Simulation summary

When GeSi8C [R3m] is calculated with PET-OMat-S (machine-learned potential), the lowest zone-centre optic mode frequency (negative when imaginary) is 72.90 cm^-1.
We ran PET-MAD-S 1.6 (machine-learned potential) on Au2CuSbS4 [I-42m] and found that its lowest zone-centre optic mode frequency (negative when imaginary) is -39.99 cm^-1.
When Zn2Al2SiGeO8F2 [C2] is calculated with DFT (PBEsol), the lowest zone-centre optic mode frequency (negative when imaginary) is -45.27 cm^-1, the average ε_∞ is 3.389 and the orientationally averaged refractive index in the long-wavelength limit is 1.841.
When Pd3Au2Ga2 [C2/m] is calculated with PET-OMAD-S (machine-learned potential), the lowest zone-centre optic mode frequency (negative when imaginary) is 69.76 cm^-1.
We ran SevenNet-l3i5 (machine-learned potential) on AlMo5 [Cmmm] and found that its lowest zone-centre optic mode frequency (negative when imaginary) is 91.40 cm^-1.
We ran PET-OMat-S (machine-learned potential) on La3RuSn [Fmmm] and found that its lowest zone-centre optic mode frequency (negative when imaginary) is 39.13 cm^-1.
When CaTiS3 (calcium titanium sulfide) [Pm-3m] is calculated with WC, the lowest zone-centre optic mode frequency (negative when imaginary) is -105.2 cm^-1.
We ran SevenNet-l3i5 (machine-learned potential) on Ta7Cr [R-3m] and found that its lowest zone-centre optic mode frequency (negative when imaginary) is 61.92 cm^-1.
When Mg2CdZnO4 [Pm] is calculated with PBEsol+D3, the lowest zone-centre optic mode frequency (negative when imaginary) is 64.24 cm^-1.
We ran EAM (force field) on Mg2FeCu3 [R-3m] (remark: not the ground state) and found that its lowest zone-centre optic mode frequency (negative when imaginary) is 80.03 cm^-1.
When HfMnCoRh [F-43m] is calculated with DFT (PBEsol), the lowest zone-centre optic mode frequency (negative when imaginary) is 177.4 cm^-1.
When ScAlSi2 [P-3m1] is calculated with r2SCAN meta-GGA, the lowest zone-centre optic mode frequency (negative when imaginary) is 113.7 cm^-1.
When VNi6Ge6 [P6/mmm] is calculated with r2SCAN meta-GGA, the lowest zone-centre optic mode frequency (negative when imaginary) is -69.60 cm^-1.
When Cu4P2O9 [Pnma] is calculated with MACE-MPA-0 (machine-learned potential), the lowest zone-centre optic mode frequency (negative when imaginary) is -42.83 cm^-1.
We ran DFT (PBEsol) on BaAlGeH [P3m1] (+1% uniaxial strain along [0001]) and found that its lowest zone-centre optic mode frequency (negative when imaginary) is 108.0 cm^-1.
We ran DFT (PBEsol) on Y6In3O2 [I4/mmm] and found that its lowest zone-centre optic mode frequency (negative when imaginary) is 47.45 cm^-1.
When Ti3ZrBi2P2 [P3m1] is calculated with DFT (PBEsol), the lowest zone-centre optic mode frequency (negative when imaginary) is 71.04 cm^-1.
When Ti5Co4Pt [P4/mmm] is calculated with SevenNet-0 (machine-learned potential), the lowest zone-centre optic mode frequency (negative when imaginary) is -40.29 cm^-1.
When Sc4ZrLi5 [P4/mmm] is calculated with PET-OMAD-S (machine-learned potential), the lowest zone-centre optic mode frequency (negative when imaginary) is 57.96 cm^-1.
We ran DFT (PBEsol) on CuAgF2 [Pmma] and found that its lowest zone-centre optic mode frequency (negative when imaginary) is -198.3 cm^-1.
We ran DFT-LDA on MnPtAu2 [P4/mmm] (remark: not the ground state) and found that its lowest zone-centre optic mode frequency (negative when imaginary) is 97.59 cm^-1.
When a nanosheet of K2O (potassium monoxide) is calculated with WC, the lowest zone-centre optic mode frequency (negative when imaginary) is 129.9 cm^-1.
We ran vdW-DF2 on trigonal elemental selenium [P3121] (+3% [11-20] uniaxial strain) and found that its lowest zone-centre optic mode frequency (negative when imaginary) is 92.82 cm^-1.
When Al3PAsSb [P3m1] is calculated with PET-OMAD-S+D3(BJ) (machine-learned potential), the lowest zone-centre optic mode frequency (negative when imaginary) is 21.94 cm^-1.